DFT results

intermetallic Zr₂NiGa₃ (Cm) was studied in r2SCAN, where its shear modulus equals 76 GPa and its Young's modulus equals 191 GPa. Within r2SCAN, the calcium rhodium boride Ca₂Rh₅B₄ (Fmmm) is found to have a shear modulus of 89 GPa and a Young's modulus of 228 GPa. the lanthanum cobalt gallium oxide La₂CoGaO₆ (R-3) was studied in r²SCAN+rVV10, where its shear modulus equals 70 GPa and its Young's modulus equals 188 GPa. the rubidium palladium oxide RbPd₃O₆ (C2/m) was studied in r2SCAN, where its shear modulus equals 25 GPa and its Young's modulus equals 64 GPa. Within r²SCAN+rVV10, Ge1 Sb1 Zr1 (P4/nmm) is found to have a shear modulus of 82 GPa and a Young's modulus of 197 GPa. intermetallic Sm₃Ga₄ (Immm) was studied in r2SCAN, where its shear modulus equals 49 GPa and its Young's modulus equals 121 GPa. the copper magnesium oxide Cu₆MgO₈ (Fm-3m) was studied in r2SCAN, where its shear modulus equals 40 GPa and its Young's modulus equals 109 GPa. the zirconium telluride ZrTe₄ (P2₁/m) was studied in r2SCAN, where its shear modulus equals 12 GPa and its Young's modulus equals 29 GPa. Within r²SCAN+rVV10, the uranium rhenium boride UReB₄ (Pbam) is found to have a shear modulus of 220 GPa and a Young's modulus of 515 GPa. Bi1 Ge17 N18 Zr36 (P-6m2) was studied in r2SCAN, where its shear modulus equals 78 GPa and its Young's modulus equals 202 GPa. Ca1 Cr1 La1 O6 V1 (Pc) was studied in r²SCAN+U, where its shear modulus equals 97 GPa and its Young's modulus equals 249 GPa. 1T-TaS₂ (P-3m1) was studied in r2SCAN, where its shear modulus equals 25 GPa and its Young's modulus equals 61 GPa. Within r2SCAN, intermetallic TiMnGa₂ (I4/mmm) is found to have a shear modulus of 26 GPa and a Young's modulus of 73 GPa. the thorium cobalt silicide Th₃Co₂Si₃ (Cmcm) was studied in r2SCAN, where its shear modulus equals 44 GPa and its Young's modulus equals 118 GPa. Within r2SCAN, Heusler Zr₂TiAl is found to have a shear modulus of 41 GPa and a Young's modulus of 109 GPa. Within r²SCAN+rVV10, GeSe3 (P21/m) is found to have a shear modulus of 19 GPa and a Young's modulus of 45 GPa. Experimentally, Ge0.25Se0.75 (alloy, amorphous) has a Young's modulus of 17.17 GPa. Experimentally, GeSe3 (amorphous) has a shear modulus of 8.61 GPa (derived from Young's modulus and Poisson's ratio). Within r²SCAN+rVV10, As1 Sc1 Te1 (P4/nmm) is found to have a shear modulus of 41 GPa and a Young's modulus of 105 GPa. Within r2SCAN, the calcium beryllium silicide Ca₃Be₂Si₄ (P-62m) is found to have a shear modulus of 60 GPa and a Young's modulus of 140 GPa. KCaP3O9 (P-6c2) was studied in r2SCAN, where its shear modulus equals 22 GPa and its Young's modulus equals 58 GPa. Cu2SnSeS2 (Cc) was studied in r2SCAN, where its shear modulus equals 28 GPa and its Young's modulus equals 74 GPa. ZrIn31Sb32 (P-43m) was studied in r²SCAN+rVV10, where its shear modulus equals 20 GPa and its Young's modulus equals 52 GPa. Within r²SCAN+U, the magnesium tungsten oxide MgW₂O₆ (Pmn2₁) is found to have a shear modulus of 82 GPa and a Young's modulus of 206 GPa. Within r²SCAN+D4, Li₂C₂N₈·2H₂O (P-1) is found to have a shear modulus of 12 GPa and a Young's modulus of 32 GPa. the niobium arsenide NbAs₂ (C2/m) was studied in r2SCAN, where its shear modulus equals 97 GPa and its Young's modulus equals 235 GPa.